DFT results

At the r²SCAN level, a (111)-oriented surface of B16 In1 W15 (space group C2) shows a γ_surf of 2.15 J/m².
According to r²SCAN, a (001)-oriented surface of Al1 Ru1 Sc1 (space group P4/nmm) has a γ_surf of 0.80 J/m².